We ran r²SCAN on trigonal LaScO<sub>3</sub> in P3m1, No. 156 (pressurized to 2 GPa) and found that its a-axis length is 3.685 Å, its cell length c is 5.809 Å, its theoretical density is 5.635 g/cm^3, its average distance from each atom to its closest neighbor is 2.191 Å, its minimum first-shell coordination distance d<sub>min</sub> of La is 2.338 Å and its distance from lanthanum to the furthest atom in its first coordination sphere is 2.479 Å. As measured, LaScO3 (perovskite, Pnma) at ambient pressure has a density of 5.786 g/cm³ (from unit-cell volume).
We ran GGA-PBEsol on layered LiNbO<sub>2</sub> (-3.6% strain applied along the [0001] axis) and found that its mean transverse normal strain is 0.332 %.
We ran DFT-LDA on trigonal In<sub>3</sub>GaSe<sub>3</sub>S in P3m1, No. 156 and found that its average volume per atom is 26.2 Å³ per atom.
We ran rev-vdW-DF2 on trigonal ZrSSe in P3m1, No. 156 and found that its polycrystalline shear modulus in the Voigt-Reuss-Hill approximation is 24.58 GPa, its Hill Young's modulus E<sub>H</sub> is 59.81 GPa, its second-order elastic constant C<sub>11</sub> is 120.8 GPa, its second-order elastic constant C<sub>12</sub> is 24.95 GPa and its second-order elastic constant C<sub>13</sub> is 8.72 GPa.
We ran optB88-vdW on trigonal HgCd<sub>3</sub>S<sub>3</sub>Se in P3m1, No. 156 (remark: doubtful: the gap is so narrow that the bands may be inverted) and found that its hole effective mass (harmonic mean over directions) is 0.117 m_e.
When L11 PtCu in R-3m, No. 166 (+0.5% equibiaxial strain in (0001)) is calculated with DFT-LDA, the average volume per atom is 13.2 Å³ per atom.
We ran TPSS on rhombohedral KSbS<sub>2</sub> in R-3m, No. 166 and found that its average electron effective mass is 0.25 m_e.
We ran MACE-MPA-0 (machine-learned potential) on rhombohedral MgCdSn<sub>2</sub>O<sub>6</sub> in R3, No. 146 and found that its lowest optical phonon frequency at Γ (imaginary shown as negative) is 115.9 cm-1.